Calculated properties

[DFT-r2SCAN] Zr6BiSb in Pm-3, No. 200: mean Bader charge on zirconium atoms = 0.54 e, mean Bader charge on bismuth atoms = -1.54 e, mean Bader charge on antimony atoms = -1.70 e
[DFT-r2SCAN] Nb2FeRh5 in Pbam, No. 55: mean Bader charge on niobium atoms = 1.43 e, mean Bader charge on iron atoms = 0.33 e, mean Bader charge on rhodium atoms = -0.64 e
[r2SCAN+U] potassium tetrafluoroferrate(III) in Cmcm, No. 63: mean Bader charge on potassium atoms = 0.91 e, mean Bader charge on iron atoms = 2.15 e, mean Bader charge on fluorine atoms = -0.77 e
[DFT-r2SCAN] La2RhIr3P4 in P-4m2, No. 115: mean Bader charge on lanthanum atoms = 1.60 e, mean Bader charge on rhodium atoms = -0.23 e, mean Bader charge on iridium atoms = -0.62 e, mean Bader charge on phosphorus atoms = -0.28 e
[DFT-r2SCAN] Sr3Pd20P6 in Fm-3m, No. 225: mean Bader charge on strontium atoms = 1.37 e, mean Bader charge on palladium atoms = -0.18 e, mean Bader charge on phosphorus atoms = -0.10 e
[r2SCAN+rVV10] CdInPSe in R3m, No. 160: mean Bader charge on cadmium atoms = 0.74 e, mean Bader charge on indium atoms = 1.02 e, mean Bader charge on phosphorus atoms = -0.92 e, mean Bader charge on selenium atoms = -0.84 e
[DFT-r2SCAN] Sc4AgAu3 in R-3m, No. 166: mean Bader charge on scandium atoms = 1.63 e, mean Bader charge on silver atoms = -1.10 e, mean Bader charge on gold atoms = -1.81 e
[DFT-r2SCAN] CoAsP in P21: mean Bader charge on cobalt atoms = 0.17 e, mean Bader charge on arsenic atoms = 0.00 e, mean Bader charge on phosphorus atoms = -0.17 e
[r2SCAN+U] TlNpPuO6 in C2/m, No. 12: mean Bader charge on thallium atoms = 0.85 e, mean Bader charge on neptunium atoms = 2.88 e, mean Bader charge on plutonium atoms = 2.66 e, mean Bader charge on oxygen atoms = -1.06 e
[DFT-r2SCAN] Lu4Zr3O12 in P1, No. 1: mean Bader charge on lutetium atoms = 2.21 e, mean Bader charge on zirconium atoms = 2.67 e, mean Bader charge on oxygen atoms = -1.40 e
[DFT-r2SCAN] Au5Zn2In in Cmmm, No. 65: mean Bader charge on gold atoms = -0.43 e, mean Bader charge on zinc atoms = 0.66 e, mean Bader charge on indium atoms = 0.83 e
[r2SCAN+rVV10] Ta2W2O11 in R-3m: mean Bader charge on tantalum atoms = 3.12 e, mean Bader charge on tungsten atoms = 3.01 e, mean Bader charge on oxygen atoms = -1.12 e